Calculated properties

Ag₇O₈(O₂) (#166) by r2SCAN → cell volume per atom 14.1 Å³/atom
dolomite-type BaTi(BO3)2 (R-3) by HSE06 → calculated E_gap 4.35 eV
K₃O(N₃) (#127), compare: mixture by LDA → V_0 (LDA) 18.30 Å³/atom, LDA formation energy -0.738 eV atom⁻¹
B2 NiAl (Pm-3m) by PBE → density 5.88 g/cm3, decomposition energy ΔE_d (compound minus competing phases) -52 meV per atom, cohesive energy 4.75 eV atom⁻¹, density of states at the Fermi level 0.42 per eV per atom; vs experimental value: density = 5.9 g/cm³ (298 K)
OsIr (Pmma) by PBE → cell volume per atom 14.4 Å³/atom
Li-Sr-Eu-Bi compound Li₂SrEuBi₂ (#164) by r2SCAN → incompressibility 33 GPa
delafossite-type NdCuO₂ by PET-OMat, Reuss's bound at 300 K (on a structure that the potential relaxed and DFT didn't) → MLIP-predicted bulk modulus (Reuss average) at 300 K 103 GPa
AuBF₄ (#63) by r2SCAN → cell volume per atom 15.2 Å³/atom
Sr9P5N12 (C2/m) by HSE06 → net magnetization 0.00 μ_B/atom
La₂Mn₄Si₃H₂ (#139) by r2SCAN → cell volume per atom 17.1 Å³/atom
LiLa4CoO8 (C2/m) by r²SCAN+U → density 6.90 g/cm3
indium mononitride (#216) by HSE06 → calculated E_gap 0.47 eV; vs experimental value: band gap = 0.61 eV (zincblende, direct)